DFT results

## V_Ga near the a-Al<sub>2</sub>O<sub>3</sub>/a-InGaZnO<sub>4</sub> interface, within non-crystalline InGaZnO<sub>4</sub>, 2.2 Å from interface no. 1
HISS results
remark: one site in one model; includes a wider rearrangement of the stack; an unsure charge correction; the same calculation in HSE06 missed its lab check
+1/-1 trap level above the valence band edge of amorphous InGaZnO<sub>4</sub>: 2.25 eV
0/-1 trap level above the valence band edge of amorphous InGaZnO<sub>4</sub>: 2.40 eV

## near-interfacial V_O with a neighboring 2 O → 2 N substitution in the a-SiO<sub>2</sub>/a-InGaZnO<sub>4</sub> stack (model 2), within non-crystalline InGaZnO<sub>4</sub>, 3.2 Å from interface no. 1
TASK results
remark: one site in one model; one charge is only metastable; the glass itself may hold the carrier; involves a charge at which two N have bonded as N2 or its anion; the defect moves or rebonds away from this site; a nearby site is lower; a lower state of another sort isn't counted; includes a wider rearrangement of the stack; an unsure charge correction; the same calculation in HSE06 missed its lab check
+6/+5 trap level above the valence band edge of amorphous InGaZnO<sub>4</sub>: 3.34 eV